GGA-PBE gives a sheet of ZnCl2 a lowest optical phonon frequency at Γ (imaginary shown as negative) of 130.5 cm^-1.
Stillinger-Weber (force field) predicts that Zn3SeTe2 (Imm2) has a lowest optical phonon frequency at Γ (imaginary shown as negative) of 76.45 cm^-1.
GFN1-xTB (tight binding) predicts that β-gallium nitride (-2.4% biaxial strain in the (110) plane) has a lowest optical phonon frequency at Γ (imaginary shown as negative) of 417.8 cm^-1.
GGA-PBEsol gives B2 YZn (-2% biaxial strain in the (111) plane) a lowest optical phonon frequency at Γ (imaginary shown as negative) of 139.1 cm^-1.
GGA-PBEsol predicts that Al2AsSb (P4/mmm) (at 1 GPa) has a lowest optical phonon frequency at Γ (imaginary shown as negative) of -51.34 cm^-1.
r²SCAN gives hexagonal diamond silicon (-0.75% biaxial strain in the (0001) plane) a lowest optical phonon frequency at Γ (imaginary shown as negative) of 109.2 cm^-1.
GGA-PBEsol gives cubic PbMoO₃ (at 4 GPa) a lowest optical phonon frequency at Γ (imaginary shown as negative) of 57.65 cm^-1.
GGA-PBE predicts that Au2Se3 (Fdd2) has a lowest optical phonon frequency at Γ (imaginary shown as negative) of 49.37 cm^-1.
GGA-PBEsol gives ordered Sn₀.₄Si₀.₆ (Cm, No. 8) (+1% biaxial strain in the (001) plane) a lowest optical phonon frequency at Γ (imaginary shown as negative) of 59.98 cm^-1.
GGA-PBEsol gives hcp cobalt a lowest optical phonon frequency at Γ (imaginary shown as negative) of 162.4 cm^-1.
PET-MAD-S 1.6 (machine-learned potential) predicts that a nanosheet of tungsten disulfide (+0.75% biaxial strain in its plane) has a lowest optical phonon frequency at Γ (imaginary shown as negative) of 258.4 cm^-1.
MACE-MPA-0 (machine-learned potential) predicts that Ta₂VN₃ (tantalum vanadium nitride) (P-6, No. 174) has a lowest optical phonon frequency at Γ (imaginary shown as negative) of 67.59 cm^-1.
GGA-PBEsol gives KMgYN₂ (potassium magnesium yttrium nitride) (P-4m2, No. 115) (at 3 GPa) a lowest optical phonon frequency at Γ (imaginary shown as negative) of 63.46 cm^-1, an average high-frequency dielectric constant of 4.866 and a long-wavelength index of refraction (isotropic average) of 2.206.
GGA-PBEsol predicts that VPtSi (F-43m) has a lowest optical phonon frequency at Γ (imaginary shown as negative) of 253.4 cm^-1.
revPBE+D3(BJ) predicts that bismuth tellurochloride (P6₃mc, No. 186) (+2% biaxial strain in the (0001) plane, other dimensions held) has a lowest optical phonon frequency at Γ (imaginary shown as negative) of 22.79 cm^-1.
GFN1-xTB (tight binding) predicts that GeBi2Te4 (I-4m2) has a lowest optical phonon frequency at Γ (imaginary shown as negative) of -187.6 cm^-1.
PET-OMAD-S+D3(BJ) (machine-learned potential) gives cubic calcium titanate a lowest optical phonon frequency at Γ (imaginary shown as negative) of -120.6 cm^-1.
RPBE gives the Li-La-Bi compound Li₃LaBi₂ (P-3m1, No. 164) (+1% biaxial strain in the (0001) plane) a lowest optical phonon frequency at Γ (imaginary shown as negative) of 57.47 cm^-1.
r2SCAN+rVV10 predicts that 1T-TiS2 (P-3m1) (+2% biaxial strain in the (0001) plane) has a lowest optical phonon frequency at Γ (imaginary shown as negative) of 125.0 cm^-1.
PET-OMat-S (machine-learned potential) gives a nanosheet of cobalt chloride a lowest optical phonon frequency at Γ (imaginary shown as negative) of 140.8 cm^-1.
GFN1-xTB (tight binding) gives ordered Ge₀.₁₂₅Si₀.₈₇₅ (P-43m, No. 215) (-2% uniaxial strain along [111]) a lowest optical phonon frequency at Γ (imaginary shown as negative) of 96.51 cm^-1.
GGA-PBE predicts that 2H-LiNbS₂ (P6₃/mmc, No. 194) has a lowest optical phonon frequency at Γ (imaginary shown as negative) of 56.59 cm^-1.
GGA-PBEsol predicts that CaSnS₂ (calcium tin sulfide) (R-3m, No. 166) has a lowest optical phonon frequency at Γ (imaginary shown as negative) of 80.54 cm^-1.
PET-OMat-S (machine-learned potential) predicts that rutile TiO2 (P42/mnm) (-2% biaxial strain in the (001) plane) has a lowest optical phonon frequency at Γ (imaginary shown as negative) of -99.25 cm^-1.
GGA-PBEsol gives ZnTiO3 (R-3) (on the lattice of CdTiO3) a lowest optical phonon frequency at Γ (imaginary shown as negative) of -35.20 cm^-1, an average high-frequency dielectric constant of 5.725, a long-wavelength index of refraction (isotropic average) of 2.393 and a birefringence Δn (ne − no) of -0.289.
GGA-PBEsol gives In2GaPAs2 (Cm) (+2% biaxial strain in the (001) plane, other dimensions held) a lowest optical phonon frequency at Γ (imaginary shown as negative) of 59.46 cm^-1.
GGA-PBEsol gives Mg₃SbH₃ (Pm-3m, No. 221) a lowest optical phonon frequency at Γ (imaginary shown as negative) of -409.1 cm^-1 and an average high-frequency dielectric constant of 7.054.
SevenNet-l3i5 (machine-learned potential) predicts that BaCaF₂Br₂ (R3m, No. 160) has a lowest optical phonon frequency at Γ (imaginary shown as negative) of 33.73 cm^-1.
PET-OMat-S (machine-learned potential) gives ordered In₀.₇₅Ga₀.₂₅P (P-43m, No. 215) a lowest optical phonon frequency at Γ (imaginary shown as negative) of 63.56 cm^-1.
r2SCAN+D3(BJ)-ATM gives δ′-LiAl3 (Pm-3m) (+4.5% shear strain between [001] and [110]) a lowest optical phonon frequency at Γ (imaginary shown as negative) of 222.3 cm^-1.
PET-MAD-S 1.6 (machine-learned potential) gives a sheet of GaSb a lowest optical phonon frequency at Γ (imaginary shown as negative) of 39.94 cm^-1.
SevenNet-l3i5 (machine-learned potential) gives ZrGeSiO₆ (P2, No. 3) a lowest optical phonon frequency at Γ (imaginary shown as negative) of -82.95 cm^-1.